DFT results

r²SCAN predicts that L12 Rh3Ti (+3% [001] uniaxial strain, lateral dimensions fixed) has a density of states within about 0.2 eV of the Fermi energy of 0.903 states/eV per atom, an average Fermi velocity of 4.123 10⁵ m/s, an E_strain of 14.11 meV/atom and a uniaxial tensile stress (negative in compression) of 10.45 GPa. r²SCAN gives AuSnSb [F-43m] (remark: doubtful) a density of states within about 0.2 eV of the Fermi energy of 0.328 states/eV per atom. HSE06 predicts that Au2TaMg [I4/mmm] (keeping the MgTaIr2 lattice) has a density of states within about 0.2 eV of the Fermi energy of 0.386 states/eV per atom and an average Fermi velocity of 6.478 10⁵ m/s. r²SCAN predicts that MoW3 [Cmcm] has a density of states within about 0.2 eV of the Fermi energy of 0.418 states/eV per atom.